Computed values

ordered MgGeCSe$_{0.5}$S$_{0.5}$ (space group #42)
functional: PBE+D3
remark: doubtful
hole mass (harmonic mean over directions): 0.820 m_e

AgCu, (001) surface slab, thickness ~9 Å, Ni replacing the outermost Ag atoms
functional: DFT-PBEsol
net moment: 0.01 μB/atom

Cu2InAlO4 (space group P2/m), As substituting for O (next to 2 Al, 1 Cu and 1 In), 12.5% As
functional: DFT (LDA)
lattice constant a: 5.451 Å
lattice constant b: 3.115 Å
lattice constant c: 6.228 Å
mean distance from the doped site to its 4 nearest neighbours: 2.454 Å
change in volume per atom: 5.390 %

ordered Mg$_{0.25}$Cd$_{0.25}$Zn$_{0.5}$S (space group #156)
functional: PBE+D3(BJ)
mean electron mass: 0.19 m_e

MnP-type NiSi (space group Pnma), neutral Si-on-Ni antisite, 32-atom cell
functional: DFT-PBE
mean outward shift of the defect site's first shell of neighbours: 0.046 Å
largest shift of a host atom: 0.151 Å

CuPt-ordered In$_{0.5}$Ga$_{0.5}$Sb, neutral gallium-on-antimony antisite defect (next to 1 Ga and 3 In), 28-atom supercell, referenced to the pure elements
functional: revPBE+D3(BJ)
remark: doubtful: it includes the strain energy of another functional's geometry
defect formation energy: 1.23 eV

trigonal platinum dibismuthide (space group #157), neutral bismuth vacancy defect (site 3 of 3), 27 atoms per supercell
functional: DFT-r2SCAN
density of states within about 0.4 eV of the Fermi level: 0.418 states/eV per atom

VReSi4 (space group C2/m), (100) surface, 19.1 Å film
functional: DFT-PBEsol
calculated band gap: 0.00 eV